First-principles data

| formula | space group | functional | result | lab value |
|---|---|---|---|---|
| Hf2Cd | I4/mmm | r2SCAN+rVV10 | net spin moment 0.00 μB/atom | - |
| Cu3I2Cl | Pnma, orthorhombic | r2SCAN+rVV10 | calculated bandgap energy 1.79 eV | - |
| WC/HfO2/SiO2 interface model with HfO2 and SiO2 thicknesses of 1.8 and 0.7 nm, 1 Sc in its cap plane and 2 N in its oxygen plane | - | r2SCAN | threshold voltage V_th 0.123 V; base-10 logarithm of the gate leakage current density -3.12 A/cm²; metal gate EWF 4.33 eV | - |
| wurtzite aluminum phosphide | P63mc, hexagonal | r2SCAN | V/N 20.6 A^3/atom | - |
| cubic barium stannate | - | r2SCAN | optical dielectric constant calculated with r2SCAN 4.31 | electronic permittivity = 3.3 (cubic perovskite, single crystal) |
| BiCd2GaO6 | R3 | r2SCAN | V/N 12.2 A^3/atom | - |
| BiMg2I | I-42d, tetragonal | r2SCAN+rVV10 | formation energy per atom -0.50 eV/atom | - |
| InHg2LiTe4 | I-42m, tetragonal | HSE06 | calculated bandgap energy 1.21 eV | - |
| CuAcGe(10-13) | P63/mmc, hexagonal | r2SCAN | surface energy γ 1.15 J m⁻² | - |
| GaN: GaN with 3 N removed, in charge state +2, structure 1e9ecb | - | PBEsol | energy relative to the starting structure -0.11 eV | - |
| CoLiAs | P4/nmm, tetragonal | r2SCAN+rVV10 | V/N 13.8 A^3/atom | - |
| 2H-tungsten disulfide | - | r2SCAN+D4 | net spin moment 0.00 μB/atom | - |